{"compound": "IrRhSe3", "space_group": "R-3", "system": "shells: Se 4p", "method": "PBEsol-1/2 on Se 4p", "PBEsol-1/2 lowest direct bandgap relative to the fundamental bandgap (Se 4p corrected) [eV]": 0.16}